We ran r2SCAN meta-GGA on hexagonal aluminum nitride (AlN) (P63mc) (wurtzite structure, in compression along [2-1-10], other stresses relaxed) and found that its elastic strain energy per atom under a compressive strain of 12% is 211.2 meV per atom and its elastic strain energy per atom under a compressive strain of 14% is 301.1 meV per atom.

We ran r2SCAN meta-GGA on SiC (F-43m) (in tension along [100], other stresses relaxed) and found that its stored elastic energy at 1% elongation is 1.1 meV per atom, its stored elastic energy at 2.5% elongation is 7.1 meV per atom, its stored elastic energy at 5% elongation is 28.8 meV per atom, its stored elastic energy at 7.5% elongation is 65.5 meV per atom, its stored elastic energy at 10% elongation is 117.1 meV per atom and its stored elastic energy at 12.5% elongation is 183.4 meV per atom.

We ran r2SCAN meta-GGA on cubic Pt (Fm-3m) (in shear on (110) along [001], other stresses relaxed) (remark: a lower, probably false magnetic state was set aside; past the first instability in r2SCAN) and found that its strain energy at 7% shear strain is 11.6 meV per atom, its strain energy at 10.5% shear strain is 24.5 meV per atom, its strain energy at 12.2% shear strain is 32.1 meV per atom, its strain energy at 13.1% shear strain is 36.1 meV per atom, its strain energy at 14% shear strain is 40.1 meV per atom and its strain energy at 15.8% shear strain is 48.0 meV per atom.

When cubic Al (Fm-3m) (in uniaxial strain normal to (100), lateral lattice held) is calculated with r2SCAN meta-GGA, the stored elastic energy at 1.2% elongation is 1.0 meV per atom, the stored elastic energy at 3% elongation is 6.0 meV per atom, the stored elastic energy at 6% elongation is 22.2 meV per atom, the stored elastic energy at 9% elongation is 46.3 meV per atom, the stored elastic energy at 12% elongation is 76.6 meV per atom and the stored elastic energy at 15% elongation is 111.5 meV per atom.

We ran r2SCAN meta-GGA on cubic C (Fd-3m) (in tension along [110], other stresses relaxed) (remark: past the first instability in r2SCAN) and found that its stored elastic energy at 20% elongation is 529.8 meV per atom, its stored elastic energy at 22.5% elongation is 632.3 meV per atom, its stored elastic energy at 25% elongation is 735.6 meV per atom, its stored elastic energy at 27.5% elongation is 837.9 meV per atom and its stored elastic energy at 30% elongation is 937.6 meV per atom.

When RuAl (Pm-3m) (in compression along [100], other stresses relaxed) is calculated with r2SCAN meta-GGA, the elastic strain energy per atom under a compressive strain of 12% is 212.7 meV per atom, the elastic strain energy per atom under a compressive strain of 14% is 310.3 meV per atom and the elastic strain energy per atom under a compressive strain of 16% is 431.7 meV per atom.

When hexagonal molybdenum phosphide (MoP) (P-6m2) (WC-type structure, in tension along [10-10], other stresses relaxed) is calculated with r2SCAN meta-GGA, the stored elastic energy at 1% elongation is 1.4 meV per atom, the stored elastic energy at 2.5% elongation is 8.2 meV per atom, the stored elastic energy at 5% elongation is 31.2 meV per atom, the stored elastic energy at 7.5% elongation is 66.9 meV per atom, the stored elastic energy at 10% elongation is 113.4 meV per atom and the stored elastic energy at 12.5% elongation is 168.9 meV per atom.

We ran r2SCAN meta-GGA on tetragonal zirconium oxide (ZrO2) (P42/nmc) (tetragonal structure, in tension along [001], other stresses relaxed) and found that its stored elastic energy at 1% elongation is 1.0 meV per atom and its stored elastic energy at 2.5% elongation is 5.7 meV per atom.